DFT results

r²SCAN+rVV10 run on polar orthorhombic (Pca21) ZrO2 with Sc on 6.25% of the cation sites and Mo on 3.12% of the cation sites, mechanically free, single Zr29Sc2MoO64 SQS, monodomain, long axis as 1, polarization as 3, sign of P taken from the fluorite reference (remark: not checked against measurements) finished: C44 = 85 GPa, C55 = 83 GPa, C66 = 120 GPa
HSE run on polar orthorhombic (Pca21) Hf0.5Zr0.5O2 with S on 6.25% of the anion sites, stress-free, one quasi-random Hf16Zr16O60S4 cell, single domain, axis 1 the long one and 3 along the polarization as counted from fluorite (remark: not checked against measurements) finished: C44 = 56 GPa, C55 = 80 GPa, C66 = 124 GPa
r²SCAN+rVV10 run on polar orthorhombic Hf0.5Zr0.5O2 (space group Pca2_1) with 6.25% of the cations replaced by Y and 3.12% of the anions replaced by F, mechanically free, single Hf15Zr15Y2O62F2 SQS, monodomain, long axis as 1, polarization as 3, sign of P taken from the fluorite reference (remark: not checked against measurements) finished: C44 = 90 GPa, C55 = 90 GPa, C66 = 126 GPa
r²SCAN run on polar orthorhombic (Pca21) ZrO2 with La on 6.25% of the cation sites and compensating vacancies on 1.56% of the O sites, with the dopants filling adjacent cation planes in turn, normal to the polar phase's b axis, zero stress, Zr30La2O63 supercell, single domain, axis 1 ∥ long axis, axis 3 ∥ P (fluorite reference) (remark: not checked against measurements) finished: C44 = 81 GPa, C55 = 70 GPa, C66 = 102 GPa
GGA-PBEsol run on polar orthorhombic (Pca21) Hf0.5Zr0.5O2 with Y on 12.5% of the cation sites and compensating vacancies on 3.12% of the O sites, stress-free, one quasi-random Hf14Zr14Y4O62 cell, single domain, axis 1 the long one and 3 along the polarization as counted from fluorite (remark: not checked against measurements) finished: C44 = 68 GPa, C55 = 57 GPa, C66 = 93 GPa
HSE run on Pca21-phase Hf0.5Zr0.5O2 with silicon on 3.12% of its cation sites and charge-uncompensated vacancies on 3.12% of its O sites, mechanically free, single Zr16Hf15SiO62 SQS, monodomain, long axis as 1, polarization as 3, sign of P taken from the fluorite reference (remark: not checked against measurements) finished: C44 = 86 GPa, C55 = 83 GPa, C66 = 113 GPa
DFT-LDA run on ytterbium-doped HfO2 in the polar Pca2_1 phase, Yb on 6.25% of cation sites with compensating V_O on 1.56% of O sites, mechanically free, single Hf30Yb2O63 SQS, monodomain, long axis as 1, polarization as 3, sign of P taken from the fluorite reference (remark: not checked against measurements) finished: C44 = 90 GPa, C55 = 91 GPa, C66 = 129 GPa
r²SCAN run on polar orthorhombic ZrO2 (space group 29) with a cation-site Ti fraction of 6.25%, film orientation (111), biaxial strain -2%, alloy model: one Zr30Ti2O64 SQS, domain state: single, tensor axes: 1 = long axis, 3 = P direction from the fluorite reference (remark: not checked against measurements) finished: C44 = 86 GPa, C55 = 89 GPa, C66 = 128 GPa